First-principles data

Formula; Space group; Theory; Remark; Result
monoclinic K2AuAgS2; C2/m; r2SCAN+D3(BJ); without LO-TO splitting; highest phonon wavenumber at q = 0 (without LO–TO splitting) 352 cm⁻¹
rhombohedral MgZn3STe3; R3m; PET-MAD-S 1.6 (machine-learned potential); -; formation energy -0.78 eV per atom
cubic Y2AlAg; Fm-3m; r2SCAN; -; "ρ_calc 5.382 g/cm³; average nearest-neighbor distance 3.152 Å; cell length a 7.280 Å; mean distance between the aluminum site and the 8 closest atoms 3.152 Å"
CuInTe2; R3m; rev-vdW-DF2; without LO-TO splitting; highest phonon wavenumber at q = 0 (without LO–TO splitting) 178 cm⁻¹